Formula	Symmetry	Case	Functional	Result	observed
rhombohedral LaGaO3	R-3c	+1.8% [0001]/[1-100] shear strain	r2SCANh	calculated smallest direct gap 5.466 eV	unstrained LaGaO3 (orthorhombic perovskite, Pnma): band gap = 4.4 eV
SrNiSeO6	P312	-	evGW0@r2SCAN	calculated smallest direct gap 3.368 eV	-
PbBi2Te2Se2	P2/m	+1.5% uniaxial strain along [100]	LDA	calculated smallest direct gap 0.333 eV	-
Ba3MgTa2S9	P-3m1	-	r2SCANh	calculated smallest direct gap 1.458 eV	-
ordered InAs0.875Sb0.125	P-4m2	(001) plane strained biaxially by +1.2%	HSE12	calculated smallest direct gap 0.420 eV	-
ZnGeO3	R-3c	-	r²SCAN	calculated smallest direct gap 2.511 eV	-
Cd2Zn2Se3Te	P3m1	-	PBEsol0	calculated smallest direct gap 1.338 eV	-
C7H5As	Pc	-	DD-PBE0	calculated smallest direct gap 4.940 eV	-
Zn3Ga2Se6	R3	+2% biaxial strain in the (10-10) plane	r²SCAN	calculated smallest direct gap 1.619 eV	-
C5H5Br3GaN	P2_1/c	-	LDA	calculated smallest direct gap 3.433 eV	-
CsBi4Te6	C2/m	(100) plane strained biaxially by +1%	HSEsol	calculated smallest direct gap 0.800 eV; hole mass (harmonic mean over directions) 0.256 m_e	unstrained CsBi4Te6 (C2/m): band gap = 0.08 eV (approximate)
C6F8O4	P-1	+3% uniaxial strain along [100]	HSE06+D3	calculated smallest direct gap 4.582 eV	-
Cs2Rb2Mg4Sb3As	I4mm	on the lattice of Cs2K2Mg4Sb3As	HSE06	calculated smallest direct gap 1.738 eV; hole mass (harmonic mean over directions) 0.514 m_e; shear modulus (Hill average) 13.45 GPa; Young's modulus (Hill average) 33.34 GPa; elastic constant C11 54.52 GPa; elastic constant C12 7.93 GPa	-
PbHgZn2Se4	P3m1	-	revPBE0	calculated smallest direct gap 2.454 eV	-
ZrPt2Se6	C2/m	(001) plane strained biaxially by -2.4%	HSE06+D3	calculated smallest direct gap 1.179 eV; hole mass (harmonic mean over directions) 0.447 m_e	-
CdPb4Se5	I4/mmm	-	optPBE-vdW	calculated smallest direct gap 0.753 eV	-